Task: estimate the LAK with a full core hole on r2SCAN geometries result for an O atom (of a hydroxyl; neighbours Ga at 1.88 Å (which has 4 O), In at 2.15 Å (5 O); H at 0.966 Å; 0.97 Å from the defect) at interstitial H (charge +1; as a hydroxyl; nearest metals Ga at 2.4 Å, In at 2.6 Å, Zn at 3.2 Å, Zn at 3.4 Å and Ga at 3.8 Å) in low-density amorphous structure of InGaZnO4 at 5.24 grams per cubic centimetre (smeared by 1 eV, energy axis anchored to the peak position measured for ZnO) (remark: not checked against measurements; a learned potential made the glass; the structure isn't a minimum in HSE06).
Answer: O K-edge XANES peak height (absolute cross section, peak 1 of 4) 1.19 Mb, maximum cross-section σ_max of O K-edge absorption peak 2 of 4 1.05 Mb, O K-edge absorption cross section at the 3rd of 4 peaks 0.66 Mb and O K-edge XAS peak cross-section (peak 4 of 4) 0.54 Mb